r2SCAN+rVV10 run on monoclinic Na2PbPuSe4 (space group P2/m, #10) finished: distance to the next valence band of its spin = 0.02 eV
r2SCAN run on hexagonal PdAgZn6 (space group P-6m2, #187) finished: plasma frequency = 8.27 eV, rms Fermi velocity = 12.0 ×10⁵ m/s, resistivity times mean free path = 8.91 ×10⁻¹⁶ Ω m², lowest plasma frequency = 8.06 eV, highest plasma frequency = 8.69 eV, resistivity times mean free path along best axis = 8.20 ×10⁻¹⁶ Ω m²
r2SCAN run on rhombohedral Y6PuO12 (space group R-3, #148) finished: mean electron mass = 45.00 m_e
r2SCAN+U run on triclinic SnW3(PO4)6 (space group P1, #1) finished: other spins edge below the valence band top = 2.16 eV, other spins edge above the conduction band bottom = 0.57 eV